{"compound": "amorphous In-Ga-Zn oxide (In:Ga:Zn = 1:2:1)", "system": "O atom (neighbours Ga at 1.83 Å (which has 4 O), Zn at 1.89 Å (4 O), In at 2.05 Å (5 O)), defect-free, quenched sample 2", "method": "HSE06 ΔSCF on r²SCAN geometries", "remark": "not checked against measurements; a learned potential made the glass", "XPS chemical shift ΔEb of the O 1s level relative to its mean in the defect-free film [eV]": 0.03}
{"compound": "ferroelectric Pca2_1 Hf0.5Zr0.5O2(001) film sandwiched between Mo(110) electrodes under short-circuit conditions", "system": "8 cation planes, ordered cation sublattice, film's in-plane lattice imposed on bcc Mo, abrupt monodomain model, top interface with Y on all outermost cation sites and a deficit of 1/2 O per such site, P (from cubic fluorite) pointing toward the bottom interface", "method": "r²SCAN+rVV10", "remark": "not checked against measurements", "ΔΦBn (top interface, vs. stoichiometric interface) [eV]": 1.43}
{"compound": "silicon", "system": "B–vacancy pair, charge 0, spin 1/2, about Cs symmetry, nucleus: Si with 4 Si at 2.36 Å, 5.9 Å from the atom with the most spin, mean of 2 alike", "method": "HSE06", "remark": "the isotropic part lacks core polarization", "²⁹Si HFC Axx (principal value of smallest magnitude) [MHz]": -9.70, "²⁹Si hyperfine parameter A2 (principal values ordered by magnitude) [MHz]": -10.1, "largest-magnitude principal value of the ²⁹Si hyperfine tensor [MHz]": -16.0}
{"compound": "single gas-phase pair of neutral Ne and Hg atoms", "system": "lowest-energy state found, separate α and β spatial orbitals", "method": "scalar-relativistic Hartree-Fock", "remark": "unlike r2SCAN's", "number of excess majority-spin electrons at a distance of 1.2 Å": 2}
{"compound": "amorphous SiO2 surface carrying 4.1 × 10¹⁴ OH/cm²", "system": "band of the Hf-Cl stretch of Cl bonded to Hf (mixed with the torsion of OH bonded to Si; one mode per cell) at the reacting site after the step O-H* + HfCl4 → O-HfCl3* + HCl, cell area 1.5 nm²", "method": "PBEsol", "remark": "such values missed their lab check in r2SCAN+rVV10; one small patch, and a learned potential made the glass; the product may have lower forms", "harmonic frequency ω [1/cm]": 392}
{"compound": "clean amorphous InGaZnO4", "system": "surface Ga atom (bonded to 3 O, and to N of the adsorbate; 1.9 Å below the adsorbate-free surface's top heavy atom) beside reacted ZrCp(NMe2)3 (split into C9H17N2Zr (on O and Zn) and C2H6N (on Ga)), adsorbed at an areal density of 0.86/nm²", "method": "r²SCAN+rVV10", "remark": "one small patch, and a learned potential made the glass; other products may be lower", "min. Ga-O bond distance [angstrom]": 1.83, "longest Ga-O bond distance [angstrom]": 1.88, "Ga–N(ads) bond length [angstrom]": 1.86}
{"compound": "m-hafnium oxide", "system": "Pd atom occupying a Hf lattice site, M_tot = 1 μ_B at q = -3, M_tot = 0 μ_B at q = -4", "method": "HISS", "remark": "it has rearranged away from the named sites; a lower electronic state was found; such values missed their lab check", "reorganization energy in charge state -3, from the optimized geometry of charge state -4 [eV]": 2.12, "reorganization energy in charge state -4, from the optimized geometry of charge state -3 [eV]": 2.07}
{"compound": "amorphous Si3N4 with surface densities of 4.3 NH2 and 4.3 NH per nm²", "system": "reaction Mo(CO)6 → MoC6O6(NH2)* (in which the surface's Si-N bond parts, with what it took from the surface in brackets) at a full inhibitor layer of CF3COOH (bound by CF3COOH + NH2* → C2O2F3* + NH3; 3.4 per nm²), less one molecule per cell,, 1.16 nm² surface unit cell, gas-phase pressure of 10 Pa", "method": "transition-state theory on ωB97M-V//r²SCAN+rVV10", "remark": "not checked against measurements; its edge-sharing tetrahedra may be unusually reactive; one patch of a glass that a learned potential made; the slab has a lower form; with estimated vibrations", "log10 of the first-order rate constant for reaction of the adsorbed species, in s⁻¹, at 250 °C": -10.1}
{"compound": "B-for-Si substitution at the (114)[1-10] symmetric tilt grain boundary in MoSi2 with the C11b structure", "system": "solute on the Si site 2.6 Å away from the interface plane, boundary area of 0.81 nm² per solute atom", "method": "r2SCAN", "remark": "not checked against measurements", "impurity segregation energy with respect to a substitutional lattice site in bulk MoSi2 (negative if bound) [eV]": -0.46}
{"compound": "Ca-doped polar orthorhombic (Pca2_1) HfO2 with Ca on 3.12% of cation sites, compensating vacancies on 1.56% and uncompensated vacancies on 1.56% of the O sites", "system": "stress-free, single Hf31CaO62 special quasirandom structure, collective polarization reversal through the nonpolar tetragonal intermediate", "method": "r2SCAN", "remark": "the same calculation in r2SCAN+rVV10 missed its lab check; real films switch at far lower fields", "intrinsic coercive field from the maximum slope of the switching path, forward [MV/cm]": 15.5, "ideal coercive field from the steepest point of the switching energy profile, backward [MV/cm]": 12.5}
{"compound": "3R-molybdenum disulfide", "space_group": "R3m, #160", "system": "Si atom occupying a Mo lattice site", "method": "DD-RSH-CAM", "E_ZPL (electron capture, initial charge -1) [eV]": 0.75, "Franck-Condon shift dFC for capture of an electron by a center of charge -1 [eV]": 0.09, "⟨ħω⟩ (e⁻ capture, initial q = -1) [meV]": 31, "S (Huang–Rhys, lower bound) for e⁻ capture at q = -1": 2.9, "classical barrier for nonradiative electron capture in the -1 charge state [eV]": 1.22, "peak emission energy Eem for electron capture at charge -1 (if radiative) [eV]": 0.66}
{"compound": "the gas-phase ion-pair formation e⁻ + ZrCl3(NEtMe) → ZrCl3⁻ + NEtMe⁺ (rearranged) + e⁻", "method": "r²SCAN-D4//ωB97X-D3(BJ)", "remark": "not checked against measurements; a ground state's spin is unsure", "minimum energy thermochemically required for the reaction at 0 K [eV]": 7.78}
{"compound": "4-layer stack of BN in Ab Bc Ab Ba stacking", "system": "stacking listed bottom to top, anions in uppercase", "method": "rev-vdW-DF2", "remark": "not checked against measurements", "lattice constant set equal to that of the freestanding monolayer [angstrom]": 2.509, "binding energy per interface between layers [meV/Å²]": 21.10, "Δφ (electrostatic potential in vacuum, above minus below) [mV]": -4.1, "perpendicular 2D polarization P⊥ (positive from bottom to top) [pC/m]": -0.036}
{"compound": "amorphous mixed oxide of indium, gallium and zinc in the atomic proportions 4:2:3", "system": "Zn atom (bonded to 4 O; 2.77 Å from the defect) at an O vacancy holding two H (charge +2; as one H on metal and a hydroxyl; the missing O was bonded to 3 In; nearest metals In at 2.1 Å, In at 2.5 Å, Zn at 2.8 Å, In at 2.9 Å and Zn at 3.4 Å)", "method": "LAK on r²SCAN geometries", "remark": "such values missed their lab check; a learned potential made the glass", "⁶⁷Zn quadrupole coupling constant (C_Q) [MHz]": 30.2}
{"compound": "F loss from CHF3⁺ to give CHF2⁺ in the gas phase", "method": "ωB97M-V//ωB97X-D3(BJ)", "remark": "not checked against measurements", "energy change on dissociation at 0 K [eV]": 0.58}
{"compound": "the reaction Mo(HN(CH3)2)(N(CH3)2)3(NH)* → Mo(N(CH3)2)3(NH)* + HN(CH3)2* on Mo/N-terminated β-Mo2N(001)", "method": "harmonic transition-state theory on optB88-vdW//rev-vdW-DF2", "remark": "the same calculation in rev-vdW-DF2 missed its lab check on barriers; the barrier may be too low, as DFT didn't follow the whole path; a much lower path may exist; the saddle is mainly another motion than the bond's breaking", "log₁₀ of the forward rate constant kf (s⁻¹) at 200 °C": -2.5, "log₁₀ of the forward rate constant kf (s⁻¹) at 300 °C": 0.7, "log₁₀ of the forward rate constant kf (s⁻¹) at 400 °C": 3.0, "300 °C reverse rate constant per site at unit coverages, log10(k/s⁻¹)": -10.5}